First-principles data

DFT (r2SCAN) predicts that cubic MoOsTa2 (Fm-3m) has a formation energy of -0.45 eV/atom.
DFT (r2SCAN) gives orthorhombic AlSc2Y (Immm) a formation energy of -0.23 eV/atom.
DFT (r2SCAN) gives monoclinic Ca2Li3O6Sb (C2/m) a formation energy of -2.40 eV/atom.
DFT (r2SCAN) predicts that cubic Mg3O4Zn (Pm-3m) has a formation energy of -2.64 eV/atom.
DFT (r2SCAN) gives Mn2Co3Si (P-3m1) a formation energy of -0.37 eV/atom.
DFT (r2SCAN) gives calcia a formation energy of -3.23 eV/atom. Measurements on it find a formation enthalpy of -635.09 kJ/mol.
DFT (r2SCAN) gives tetragonal Al4Fe5Si (P4/mmm) a formation energy of -0.22 eV/atom.
DFT (r2SCAN) gives monoclinic Ga9Ni13 (C2/m) a formation energy of -0.38 eV/atom.
DFT (r2SCAN) predicts that aluminate sodalite Al6O12SSr4 has a formation energy of -3.24 eV/atom.
r2SCAN+U predicts that trigonal NaCe(SO4)2·H2O (P32) has a formation energy of -2.10 eV/atom.
DFT (r2SCAN) predicts that rhombohedral S2Sc3 (R-3m) has a formation energy of -1.69 eV/atom.
DFT (r2SCAN) predicts that NaCl-type rubidium bromide has a formation energy of -1.99 eV/atom. In experiments on it, the formation enthalpy is -93.5 kcal/mol (298 K).
r2SCAN+U gives triclinic Fe11O12 (P-1) a formation energy of -1.47 eV/atom.
r2SCAN+U gives orthorhombic manganese(II) orthovanadate (Cmce) a formation energy of -2.30 eV/atom.
DFT (r2SCAN) predicts that rhombohedral BiFeMg2O6 (R3) has a formation energy of -1.93 eV/atom.
DFT (r2SCAN) gives Fe10AlB3 (Fm-3m) a formation energy of -0.12 eV/atom.